Relaxed structures from a DFT study of F on O's site next to Y on Hf's site in HfO2 (Pca21)

They can include metastable forms and reference structures, such as a clean host or a free molecule. Learned potentials proposed many of the starting structures, and made any amorphous part.

A periodic cell (FHf47O95Y, charge -2), relaxed in DD-r2SCAN (21.2% exact exchange):
144
Lattice="-5.2256 -10.0338 5.043 -5.2256 5.0169 -10.086 5.2256 -5.0169 -10.086" pbc="T T T"
Hf -0.125 -1.136 -17.633
O -1.332 -4.787 -16.414
O -1.392 0.201 -16.378
O -3.209 -2.853 -15.828
O -0.649 -2.12 -15.815
Hf -2.438 -6.16 -15.198
Hf -5.005 -8.842 -15.074
Hf 0.184 -3.836 -15.145
Hf -2.439 -1.174 -15.125
O -1.215 -4.803 -13.894
O -3.848 -0.202 -13.874
O -3.786 -5.262 -13.839
O -1.241 0.197 -13.844
O -1.886 -7.198 -13.53
O 0.706 -2.863 -13.308
O -1.906 -2.16 -13.291
O -4.489 -7.876 -13.235
O -4.482 -2.838 -13.172
Hf -0.194 -6.186 -12.69
Hf -5.378 -6.185 -12.574
Hf -2.785 -3.869 -12.573
Hf 2.452 -3.856 -12.609
Hf -0.185 -1.181 -12.588
Hf -2.788 1.166 -12.599
Hf -2.658 -8.737 -12.467
O 1.234 -5.25 -11.393
O -4.021 -5.178 -11.361
O -4.021 -10.197 -11.312
O -1.454 -9.982 -11.334
O -0.997 -7.521 -11.295
O -1.335 -4.886 -11.349
O 3.851 -4.802 -11.34
O -4.006 -0.186 -11.343
O -1.405 0.191 -11.33
O -5.937 -7.169 -10.763
O 1.915 -2.879 -10.8
O -0.693 -2.178 -10.773
O -5.928 -2.141 -10.772
O -3.303 2.176 -10.784
O -3.272 -2.88 -10.729
O -3.339 -7.876 -10.648
Hf -2.467 -11.211 -10.062
Hf -5.073 -8.865 -10.054
Hf 2.813 -6.152 -10.084
Hf -5.044 -3.869 -10.09
Hf 0.177 -3.906 -10.104
Hf -2.43 -1.179 -10.065
Hf -5.046 1.184 -10.083
Hf 0.122 -8.635 -9.955
Hf -2.237 -6.255 -9.98
O -3.866 -10.257 -8.798
O -1.266 -9.786 -8.82
O -3.849 -5.241 -8.826
O 1.446 -5.148 -8.841
O -6.452 -4.809 -8.809
O 4.046 -4.826 -8.815
O -1.307 -4.633 -8.798
O -3.829 -0.173 -8.84
O -6.443 0.206 -8.846
O -1.206 0.201 -8.818
O -1.906 -12.192 -8.256
O -7.155 -7.166 -8.255
O 3.316 -7.157 -8.278
O -4.537 -2.854 -8.281
O 0.696 -2.856 -8.261
O -7.163 -2.128 -8.266
O -4.519 2.171 -8.271
O -4.583 -7.919 -8.192
O -1.951 -2.09 -8.207
O 0.674 -7.939 -8.06
O -1.997 -7.131 -8.07
Hf -0.179 -6.128 -7.745
Hf -0.168 -11.175 -7.577
Hf -5.397 -6.181 -7.566
Hf -8.008 -3.831 -7.55
Hf -2.812 -3.838 -7.572
Hf -5.386 -1.153 -7.598
Hf -0.165 -1.18 -7.554
Hf -2.765 1.162 -7.564
Hf -2.826 -8.894 -7.531
Hf 2.466 -8.857 -7.549
Hf 2.452 -3.843 -7.533
O 1.303 -10.312 -6.369
O -4.036 -10.219 -6.274
O -1.451 -9.902 -6.326
O -9.233 -5.21 -6.278
O -4.034 -5.195 -6.292
O 1.212 -5.221 -6.326
O -6.629 -4.818 -6.287
O -1.411 -4.838 -6.306
O -3.989 -0.201 -6.324
O -1.386 0.191 -6.294
O -8.523 -2.87 -5.758
O -5.907 -2.147 -5.823
O -3.301 2.154 -5.765
O -0.666 -12.179 -5.716
O -3.258 -7.883 -5.679
O -5.904 -7.16 -5.731
F -0.684 -7.055 -5.745
O -3.302 -2.865 -5.74
O 1.911 -2.862 -5.727
O -0.685 -2.162 -5.727
Hf 0.163 -3.878 -5.055
Hf -2.446 -11.228 -5.017
Y 0.177 -8.914 -5.011
Hf -5.058 -8.846 -5.015
Hf -7.66 -6.162 -4.996
Hf -2.52 -6.113 -5.025
Hf -5.085 -3.816 -5.039
Hf -2.437 -1.181 -5.042
O -3.845 -10.237 -3.767
O -3.827 -5.194 -3.776
O -1.239 -4.821 -3.785
O -3.818 -0.173 -3.819
O -1.208 0.192 -3.777
O -1.282 -9.911 -3.712
O -8.996 -5.177 -3.736
O -6.389 -4.822 -3.746
O -1.875 -7.2 -3.288
O -4.473 -2.816 -3.302
O -1.899 -12.236 -3.224
O -4.514 -7.87 -3.205
O -7.121 -7.197 -3.23
O 0.689 -2.869 -3.217
O -1.912 -2.138 -3.199
Hf -2.774 -8.875 -2.524
Hf -5.394 -6.175 -2.456
Hf -0.177 -6.189 -2.489
Hf -2.806 -3.831 -2.496
Hf -0.157 -1.163 -2.51
O -4.011 -5.161 -1.271
O -1.403 -4.8 -1.259
O -3.998 -10.232 -1.248
O -1.403 -9.833 -1.226
O -3.308 -7.86 -0.713
O -5.923 -7.208 -0.673
O -3.358 -2.807 -0.671
O -0.703 -2.154 -0.708
Hf -2.447 -11.198 0.019
Hf -5.048 -8.869 0.011
Hf -2.481 -6.15 0.001
O -3.858 -5.168 1.231
O -3.829 -10.225 1.281
O -4.527 -7.866 1.816

A periodic cell (FHf47O95Y, charge +1, net moment 1 μB), relaxed in r2SCAN:
144
Lattice="-5.2462 -10.0603 5.0588 -5.2462 5.0301 -10.1176 5.2462 -5.0301 -10.1176" pbc="T T T"
Hf -0.169 -1.172 -17.706
O -1.377 -4.811 -16.436
O -1.414 0.197 -16.45
O -0.69 -2.144 -15.861
Hf -2.448 -6.208 -15.181
Hf 0.163 -3.861 -15.185
Hf -2.471 -1.162 -15.219
O -1.218 -4.845 -13.899
O -3.855 -0.196 -13.92
O -1.23 0.174 -13.909
O -3.82 -5.278 -13.848
O -1.984 -2.218 -13.375
O -4.555 -7.924 -13.333
O -1.913 -7.209 -13.34
O 0.635 -2.856 -13.341
O -4.395 -2.76 -13.26
Hf 2.451 -3.867 -12.653
Hf -2.794 -8.896 -12.647
Hf -5.427 -6.239 -12.616
Hf -0.166 -6.213 -12.637
Hf -2.772 -3.958 -12.589
Hf -0.161 -1.127 -12.627
Hf -2.798 1.175 -12.645
O -4.029 -10.26 -11.377
O -1.405 -9.867 -11.381
O 1.223 -5.22 -11.388
O -1.39 -4.862 -11.361
O 3.842 -4.826 -11.393
O -4.026 -0.188 -11.369
O -1.416 0.196 -11.383
O -4.034 -5.237 -11.348
O -3.323 -7.907 -10.809
O -5.954 -7.208 -10.806
O -0.697 -7.189 -10.798
O -3.292 -2.901 -10.761
O 1.922 -2.857 -10.842
O -5.943 -2.161 -10.841
O -0.705 -2.156 -10.84
O -3.317 2.165 -10.822
Hf -2.456 -11.237 -10.119
Hf -5.08 -8.903 -10.113
Hf 0.164 -8.898 -10.116
Hf -2.464 -6.223 -10.09
Hf 2.813 -6.204 -10.129
Hf -5.08 -3.849 -10.094
Hf 0.178 -3.834 -10.142
Hf -2.458 -1.176 -10.106
Hf -5.07 1.189 -10.1
O -1.228 -9.864 -8.859
O 1.4 -5.224 -8.873
O -1.222 -4.802 -8.872
O 4.026 -4.846 -8.859
O -6.463 0.191 -8.858
O -1.208 0.204 -8.856
O -3.849 -10.267 -8.848
O -3.841 -5.229 -8.825
O -6.466 -4.838 -8.834
O -3.839 -0.192 -8.847
O -1.941 -12.235 -8.305
O -4.551 -7.903 -8.296
O 0.681 -7.89 -8.284
O -7.174 -7.197 -8.285
O -1.909 -7.179 -8.267
O 3.336 -7.2 -8.319
O -4.556 -2.864 -8.275
O 0.694 -2.869 -8.308
O -7.173 -2.163 -8.296
O -1.927 -2.147 -8.279
O -4.544 2.16 -8.285
Hf -0.139 -6.129 -7.696
Hf -0.172 -11.237 -7.587
Hf -2.794 -8.892 -7.603
Hf 2.453 -8.891 -7.593
Hf -5.42 -6.204 -7.586
Hf -8.04 -3.858 -7.576
Hf 2.45 -3.858 -7.591
Hf -2.8 -3.84 -7.583
Hf -5.417 -1.156 -7.589
Hf -0.166 -1.167 -7.591
Hf -2.786 1.168 -7.582
O 1.309 -10.356 -6.37
O -1.455 -9.914 -6.357
O -4.048 -10.229 -6.321
O -9.277 -5.233 -6.322
O -4.05 -5.213 -6.306
O 1.184 -5.224 -6.339
O -1.42 -4.868 -6.336
O -6.653 -4.837 -6.316
O -4.016 -0.205 -6.323
O -1.392 0.199 -6.326
O -0.684 -12.22 -5.753
O -3.264 -7.878 -5.769
O 1.95 -7.842 -5.849
O -5.93 -7.191 -5.762
F -0.696 -7.1 -5.821
O 1.92 -2.872 -5.766
O -5.945 -2.153 -5.77
O -0.703 -2.163 -5.771
O -3.323 2.154 -5.758
O -8.546 -2.904 -5.73
O -3.318 -2.876 -5.747
Hf 0.175 -13.921 -5.052
Hf -7.698 -6.2 -5.056
Hf -5.102 -3.839 -5.056
Hf 0.163 -3.842 -5.064
Hf -2.454 -1.163 -5.062
Hf -2.452 -11.241 -5.047
Y 0.177 -8.958 -5.043
Hf -5.07 -8.874 -5.047
Hf -2.541 -6.133 -5.043
O -3.851 -10.258 -3.794
O -9.086 -5.243 -3.789
O -3.846 -5.219 -3.779
O -6.461 -4.842 -3.789
O -1.248 -4.819 -3.806
O -3.847 -0.185 -3.797
O -1.218 0.197 -3.802
O -1.268 -9.941 -3.716
O -4.493 -7.867 -3.254
O -1.803 -7.258 -3.33
O -1.923 -12.267 -3.24
O -7.157 -7.204 -3.236
O -4.551 -2.868 -3.234
O 0.688 -2.871 -3.239
O -1.932 -2.146 -3.231
Hf -2.775 -8.912 -2.529
Hf -5.423 -6.204 -2.517
Hf -0.193 -6.122 -2.501
Hf -2.804 -3.825 -2.516
Hf -0.166 -1.162 -2.536
O -4.018 -10.257 -1.266
O -4.027 -5.222 -1.271
O -1.409 -4.826 -1.265
O -1.399 -9.865 -1.227
O -3.316 -7.889 -0.722
O -5.944 -7.195 -0.708
O -3.327 -2.861 -0.707
O -0.696 -2.163 -0.719
Hf -2.455 -11.232 0.013
Hf -5.069 -8.888 -0.001
Hf -2.462 -6.203 0.01
O -3.854 -5.213 1.245
O -3.841 -10.255 1.267
O -4.549 -7.899 1.824

A periodic cell (FHf47O95Y), relaxed in r2SCAN:
144
Lattice="-5.2462 -10.0603 5.0588 -5.2462 5.0301 -10.1176 5.2462 -5.0301 -10.1176" pbc="T T T"
Hf -0.17 -1.178 -17.704
O -1.374 -4.81 -16.439
O -1.413 0.19 -16.441
O -0.669 -2.147 -15.87
Hf -2.451 -6.197 -15.177
Hf 0.172 -3.86 -15.175
Hf -2.446 -1.182 -15.174
O -1.213 -4.84 -13.91
O -3.853 -0.204 -13.918
O -1.219 0.205 -13.906
O -3.809 -5.282 -13.846
O -1.912 -2.168 -13.356
O -4.558 -7.922 -13.328
O -1.907 -7.215 -13.345
O 0.701 -2.87 -13.344
O -4.506 -2.846 -13.208
Hf 2.458 -3.861 -12.658
Hf -0.172 -1.167 -12.651
Hf -2.796 -8.893 -12.647
Hf -5.421 -6.224 -12.616
Hf -0.175 -6.198 -12.641
Hf -2.792 -3.857 -12.617
Hf -2.797 1.164 -12.649
O -4.026 -10.259 -11.38
O -1.406 -9.865 -11.379
O 1.227 -5.225 -11.39
O -1.398 -4.84 -11.378
O 3.85 -4.831 -11.388
O -4.027 -0.198 -11.377
O -1.41 0.199 -11.382
O -4.033 -5.233 -11.344
O -3.319 -7.901 -10.813
O -5.951 -7.201 -10.803
O -0.696 -7.177 -10.798
O -3.294 -2.89 -10.754
O 1.928 -2.868 -10.835
O -5.95 -2.153 -10.807
O -0.696 -2.151 -10.826
O -3.32 2.159 -10.822
Hf -2.453 -11.237 -10.116
Hf -5.077 -8.899 -10.117
Hf 0.162 -8.888 -10.115
Hf -2.467 -6.201 -10.11
Hf 2.813 -6.203 -10.128
Hf -5.08 -3.853 -10.104
Hf 0.176 -3.839 -10.149
Hf -2.454 -1.166 -10.111
Hf -5.076 1.173 -10.114
O -3.847 -10.265 -8.854
O -1.227 -9.859 -8.858
O 1.396 -5.227 -8.874
O -1.226 -4.798 -8.877
O 4.024 -4.848 -8.856
O -3.845 -0.196 -8.852
O -6.468 0.195 -8.856
O -1.217 0.203 -8.856
O -3.842 -5.227 -8.824
O -6.466 -4.834 -8.835
O -1.917 -12.233 -8.308
O -4.55 -7.896 -8.296
O 0.679 -7.885 -8.276
O -7.18 -7.191 -8.278
O -1.912 -7.176 -8.27
O 3.332 -7.199 -8.316
O -4.561 -2.866 -8.271
O 0.69 -2.875 -8.303
O -7.181 -2.156 -8.284
O -1.933 -2.145 -8.274
O -4.547 2.157 -8.293
Hf -0.148 -6.126 -7.694
Hf -0.169 -11.228 -7.582
Hf -2.798 -8.893 -7.602
Hf 2.45 -8.886 -7.581
Hf -5.424 -6.203 -7.584
Hf -8.041 -3.853 -7.572
Hf 2.45 -3.865 -7.582
Hf -2.807 -3.839 -7.582
Hf -5.421 -1.156 -7.59
Hf -0.169 -1.173 -7.59
Hf -2.792 1.167 -7.585
O 1.308 -10.35 -6.363
O -1.454 -9.912 -6.355
O -4.044 -10.236 -6.322
O -9.277 -5.234 -6.32
O -4.059 -5.209 -6.303
O 1.178 -5.228 -6.336
O -1.427 -4.869 -6.338
O -6.658 -4.836 -6.313
O -4.015 -0.204 -6.323
O -1.394 0.197 -6.325
O -0.685 -12.219 -5.751
O -3.272 -7.878 -5.769
O 1.963 -7.85 -5.822
O -5.933 -7.191 -5.759
F -0.701 -7.1 -5.814
O 1.922 -2.875 -5.76
O -5.944 -2.15 -5.769
O -0.702 -2.172 -5.769
O -3.312 2.155 -5.765
O -8.548 -2.902 -5.725
O -3.319 -2.877 -5.744
Hf -5.074 -8.887 -5.058
Hf -7.702 -6.205 -5.057
Hf 0.162 -3.859 -5.057
Hf -2.451 -1.168 -5.062
Hf 0.172 -13.919 -5.049
Hf -2.459 -11.239 -5.049
Y 0.173 -8.949 -5.008
Hf -2.548 -6.134 -5.033
Hf -5.107 -3.834 -5.048
O -3.864 -10.263 -3.793
O -9.088 -5.24 -3.79
O -3.857 -5.213 -3.778
O -6.466 -4.844 -3.788
O -1.241 -4.839 -3.807
O -3.838 -0.197 -3.798
O -1.213 0.191 -3.801
O -1.291 -9.951 -3.719
O -1.881 -7.235 -3.32
O -1.925 -12.273 -3.232
O -4.525 -7.883 -3.25
O -7.169 -7.2 -3.232
O -4.551 -2.865 -3.226
O 0.692 -2.873 -3.24
O -1.926 -2.156 -3.232
Hf -2.785 -8.906 -2.533
Hf -5.426 -6.209 -2.518
Hf -0.178 -6.2 -2.51
Hf -2.797 -3.836 -2.513
Hf -0.164 -1.168 -2.534
O -4.023 -10.26 -1.262
O -4.033 -5.221 -1.268
O -1.413 -4.834 -1.264
O -1.405 -9.861 -1.229
O -3.32 -7.89 -0.717
O -5.942 -7.194 -0.708
O -3.324 -2.864 -0.701
O -0.697 -2.169 -0.72
Hf -2.456 -11.234 0.013
Hf -5.069 -8.887 0.002
Hf -2.464 -6.197 0.01
O -3.857 -5.205 1.248
O -3.841 -10.252 1.269
O -4.546 -7.896 1.827

A periodic cell (FHf47O95Y, charge -2), relaxed in r2SCAN:
144
Lattice="-5.2462 -10.0603 5.0588 -5.2462 5.0301 -10.1176 5.2462 -5.0301 -10.1176" pbc="T T T"
Hf -0.127 -1.14 -17.69
O -1.343 -4.797 -16.465
O -1.402 0.204 -16.427
O -3.227 -2.856 -15.884
O -0.653 -2.129 -15.865
Hf -2.448 -6.175 -15.248
Hf 0.185 -3.847 -15.195
Hf -2.449 -1.177 -15.174
Hf -5.026 -8.867 -15.124
O -3.798 -5.275 -13.88
O -1.218 -4.813 -13.937
O -3.857 -0.203 -13.915
O -1.239 0.199 -13.884
O -1.9 -7.214 -13.566
O 0.707 -2.87 -13.351
O -4.512 -7.895 -13.28
O -1.915 -2.166 -13.334
O -4.499 -2.842 -13.213
Hf -0.196 -6.203 -12.731
Hf -5.399 -6.202 -12.613
Hf -2.797 -3.877 -12.614
Hf 2.459 -3.868 -12.65
Hf -0.187 -1.186 -12.627
Hf -2.799 1.168 -12.64
Hf -2.677 -8.76 -12.509
O -1.467 -10.007 -11.369
O 1.236 -5.272 -11.427
O -4.039 -5.193 -11.392
O -1.346 -4.893 -11.386
O 3.862 -4.813 -11.372
O -4.026 -0.187 -11.376
O -1.414 0.193 -11.362
O -4.043 -10.227 -11.343
O -0.989 -7.533 -11.316
O -5.96 -7.188 -10.797
O -3.286 -2.887 -10.761
O 1.922 -2.888 -10.833
O -0.695 -2.186 -10.808
O -5.95 -2.148 -10.805
O -3.313 2.182 -10.817
O -3.353 -7.891 -10.693
Hf -2.477 -11.244 -10.094
Hf -5.091 -8.888 -10.088
Hf 2.825 -6.17 -10.117
Hf -5.065 -3.878 -10.122
Hf 0.177 -3.927 -10.136
Hf -2.436 -1.184 -10.097
Hf -5.064 1.187 -10.117
Hf 0.132 -8.674 -9.994
Hf -2.253 -6.261 -10.018
O 1.457 -5.162 -8.863
O -3.84 -0.175 -8.867
O -6.464 0.208 -8.873
O -3.874 -10.284 -8.824
O -1.26 -9.819 -8.847
O -3.863 -5.256 -8.849
O -6.474 -4.82 -8.833
O 4.067 -4.839 -8.84
O -1.316 -4.633 -8.819
O -1.205 0.205 -8.844
O -1.915 -12.229 -8.28
O -7.183 -7.186 -8.28
O 3.331 -7.176 -8.303
O -4.558 -2.859 -8.305
O 0.696 -2.863 -8.283
O -7.192 -2.135 -8.292
O -4.537 2.178 -8.298
O -4.595 -7.934 -8.223
O -1.962 -2.092 -8.229
O 0.682 -7.947 -8.106
O -1.985 -7.165 -8.13
Hf -0.179 -6.132 -7.771
Hf -0.169 -11.207 -7.601
Hf -2.833 -8.918 -7.56
Hf 2.473 -8.878 -7.577
Hf -5.42 -6.198 -7.591
Hf 2.462 -3.85 -7.556
Hf -8.04 -3.841 -7.574
Hf -2.828 -3.845 -7.595
Hf -5.408 -1.154 -7.624
Hf -0.167 -1.184 -7.58
Hf -2.776 1.164 -7.591
O 1.303 -10.342 -6.385
O -4.055 -10.246 -6.292
O -1.461 -9.928 -6.344
O -9.275 -5.227 -6.293
O -4.054 -5.21 -6.307
O 1.211 -5.235 -6.341
O -1.422 -4.852 -6.324
O -6.66 -4.83 -6.303
O -4.009 -0.203 -6.343
O -1.395 0.195 -6.311
F -0.691 -7.082 -5.777
O -8.555 -2.877 -5.774
O -3.314 -2.872 -5.753
O -5.93 -2.152 -5.839
O -3.313 2.159 -5.784
O -0.669 -12.213 -5.732
O -3.269 -7.898 -5.707
O -5.926 -7.18 -5.748
O 1.92 -2.868 -5.742
O -0.686 -2.168 -5.743
Hf 0.164 -3.888 -5.071
Hf -5.105 -3.826 -5.056
Hf -2.445 -1.183 -5.061
Hf -2.457 -11.261 -5.036
Hf -5.076 -8.869 -5.035
Y 0.177 -8.94 -5.026
Hf -7.69 -6.179 -5.013
Hf -2.53 -6.128 -5.039
O -3.855 -10.266 -3.777
O -3.837 -5.21 -3.781
O -6.408 -4.834 -3.757
O -1.238 -4.832 -3.794
O -3.829 -0.175 -3.83
O -1.208 0.193 -3.787
O -1.283 -9.937 -3.719
O -9.024 -5.189 -3.742
O -1.881 -7.223 -3.301
O -4.495 -2.824 -3.31
O -1.909 -12.269 -3.233
O -4.531 -7.888 -3.218
O -7.15 -7.216 -3.238
O 0.691 -2.875 -3.226
O -1.922 -2.145 -3.208
Hf -2.786 -8.899 -2.534
Hf -5.416 -6.191 -2.466
Hf -0.179 -6.205 -2.498
Hf -2.817 -3.839 -2.506
Hf -0.158 -1.166 -2.519
O -4.039 -5.169 -1.267
O -1.415 -4.814 -1.262
O -4.018 -10.26 -1.25
O -1.413 -9.856 -1.225
O -3.321 -7.878 -0.716
O -5.944 -7.227 -0.674
O -3.364 -2.817 -0.674
O -0.704 -2.161 -0.709
Hf -2.456 -11.227 0.019
Hf -5.067 -8.893 0.01
Hf -2.489 -6.167 0
O -3.867 -5.188 1.24
O -3.839 -10.254 1.289
O -4.546 -7.889 1.823
